Calculated properties

With rev-vdW-DF2, we obtain for SiH$_2$I$_2$ adsorbed on the CO-precovered Si-terminated NiSi$_2$(111) surface (7.8 CO/nm²) (1.15 nm² surface supercell) (remark: the surface itself rearranges; the layer rearranges into a lower form than its reference; the layer has a lower arrangement that the search missed; the layer is metastable) a maximum I-Si bond length within the adsorbate of 2.46 Å and a silicon–hydrogen bond length in the adsorbate of 1.49 Å.
With r2SCAN+rVV10, we obtain for the reaction Ta-O + CH3OH → Ta-OCH3 + H-O of one molecule with one Ta-O bond in amorphous Ta2O5 (at one 1.84 Å bond picked as typical, with the attacked Ta bonded to 6 O, and the leaving O to 2 Ta at an angle of 145° to the bond) (remark: a learned potential made the glass; other bonds change too; the attacked bond doesn't fully break; includes a lasting rearrangement of the glass) a zero-point energy correction to the reaction energy (relative to the free gas and the empty glass) of 0.12 eV.
With DFT (r2SCAN), we obtain for the complex formed by a silicon-on-gallium substitution and the indium vacancy (SiGa–VIn) in CuAu-I ordered In$_{0.5}$Ga$_{0.5}$As (In and Ga in alternate (001) planes (the real alloy is mostly random), charge 0, C1 symmetry, local vibrational mode: the 2nd highest of 3) (remark: a nearby empty level may soften the modes too much) a change in harmonic wavenumber when the defect's silicon-28 atom is replaced by silicon-30 of -9.4 cm^-1.
Calculations on a chromium-on-silicon substitution (CrSi) in sinoite (Si$_2$N$_2$O) (charge 0, spin 1, about C1 symmetry, nucleus: Si with 1 O at 1.62 Å and 3 N at 1.71 to 1.73 Å, 3.14 Å from the atom with the most spin) with hybrid DFT (HSE06) (remark: the isotropic part lacks core polarization) yield a ²⁹Si principal hyperfine coupling constant (smallest in magnitude) of -7.43 MHz, a median-magnitude eigenvalue of A(²⁹Si) of -7.76 MHz and a ²⁹Si principal hyperfine coupling constant of largest magnitude of -10.3 MHz.
With rev-vdW-DF2 with HSE06 band edges, we obtain for W on Ti's site in rhombohedral BaTiO3 (space group R3m) (with the pure elements as reservoirs) (remark: not checked against measurements) a defect formation energy at mid-gap of 1.22 eV and a preferred defect charge q with the electron chemical potential at mid-gap of 2 e.
Calculations on interstitial H in galena (PbS) (space group Fm-3m) (with the pure elements as reservoirs) with r2SCAN+rVV10 with HSE06 band edges (remark: not checked against measurements) yield a defect formation energy at mid-gap of 0.89 eV and a preferred defect charge q with the electron chemical potential at mid-gap of 1 e.
Calculations on the elementary step CH$_3$OH* → CH$_3$O* + H* on PF$_3$-covered Rh(111) with 3.0 preadsorbed PF$_3$ per nm² (1.01 nm² surface supercell) with RPBE//rev-vdW-DF2 (remark: any barrier to entering the layer is left out) yield an apparent activation barrier, referenced to the gas-phase reactant of 0.95 eV.
Calculations on the complex formed by a magnesium-on-boron substitution and the nitrogen vacancy (MgB–VN) in c-BN (most stable geometry for each charge state) with hybrid DFT (HSE06) (remark: not checked against measurements) yield a lowest eigenvalue of the elastic dipole tensor in charge state 0 (positive for lattice expansion) of 11.8 eV, an intermediate eigenvalue of the elastic dipole tensor in charge state 0 (positive for lattice expansion) of 16.0 eV and an elastic dipole tensor, max. principal value (q = 0, > 0 for expansion) of 16.0 eV.
With RPBE at r2SCAN's lattice, we obtain for the complex formed by an aluminum-on-scandium substitution and a fluorine-on-oxygen substitution (AlSc–FO) in cubic Sc$_2$O$_3$ (q = 0, point group C1) an average Al–O bond length over 2 bonds to the defect Al of 1.913 Å and a F-Al bond distance at the defect site of 2.004 Å.
With RPBE//r2SCAN+rVV10, we obtain for the removal of one surface atom as H2O(g) on surface formed by adsorbing 6.6 HCl per nm² on hydroxylated MgO(111) with 13.1 bridging OH groups per nm² (surface unit cell of 0.92 nm²) (remark: not checked against measurements; a rebuilt layer, which a real surface needn't reach; an upper bound) a removal energy at the easiest site found, with any ligands taken from the surface of 1.10 eV.
With DD-RSH-CAM, we obtain for an interstitial gold atom (Au$_{\mathrm{i}}$) in GeAsSe (space group Pnna, #52) (remark: a lower state may be missing; spin-orbit coupling matters here, and is left out; less sure for a partly filled d or f shell; this method missed its lab check) a (+1/-1) transition level above the valence band of 2.00 eV and a (+1/-1) transition level below the conduction band of 0.46 eV.
With DD-PBE0 on HSE06 geometries, we obtain for Mg on Al's site next to Y on Al's site in wurtzite AlN (space group P63mc) (charge +1, spin 1, about C1 symmetry, nucleus: Mg with 4 N at 1.96 to 2.11 Å, part of the defect, 2.1 Å from the atom with the most spin) (remark: the isotropic part lacks core polarization) an A$_{iso}$(²⁵Mg) of 3.65 MHz and an axial component b of the ²⁵Mg hyperfine tensor (A$_∥$ = A$_{iso}$ + 2b) of -1.32 MHz.
With r2SCAN molecular dynamics, we obtain for the recoil ejection of O from the surface of rearranged form of fluorinated β-Ga2O3(010), with terminal F and bridging F (O sitting 3.01 Å below the top atom, 4-fold coordinated to substrate Ga, one run after a 11.9 eV kick straight out along the normal, lateral cell area 1.37 nm², 0 K) an instantaneous E$_k$ of O in the surface-normal direction at 62.15 fs of 1.07 eV, an instantaneous E$_k$ of O in the surface-normal direction at 74.59 fs of 1.00 eV and an instantaneous E$_k$ of O in the surface-normal direction at 89.99 fs of 0.94 eV.
Calculations on the band of the skeletal bend at N bonded to two C and Ge (mixed with the skeletal bend at Ge bonded to three Ge and N; one mode per cell) at the reacting site after the step Hf(NEtMe)4 → Hf(NEtMe)3* + NEtMe* on clean germanium (100) surface with p(2×2) dimer buckling (1.3 nm² supercell) with rev-vdW-DF2 (remark: not checked against measurements; the product may have lower forms) yield an I$_{IR}$ per cell (E ⊥ surface) of 0.3 km/mol.
Calculations on I atom on Ir(111) precovered with 2.5 N,N′-dimethylacetamidinate (Me-amd) groups per nm² (1.61 nm² cell, Me-amd: N,N'-dimethylacetamidinate) with r2SCAN+rVV10//rev-vdW-DF2 (remark: the same calculation in rev-vdW-DF2 missed its lab check on clean surfaces) yield an adsorption energy E$_{ads}$ (negative = bound) of -3.17 eV.
Calculations on a tungsten-on-zirconium substitution (WZr) in monoclinic ZrO$_2$ (space group P2$_1$/c, #14) (charge -1, spin 3/2, about C1 symmetry, nucleus: Zr with 7 O at 2.05 to 2.27 Å, 3.18 Å from the atom with the most spin) with DD-PBE0 on HSE06 geometries (remark: hardly checked against measurements for such a metal; the isotropic part lacks core polarization) yield an axial hyperfine parameter b of ⁹¹Zr (defined by A∥ = a + 2b) of -0.23 MHz.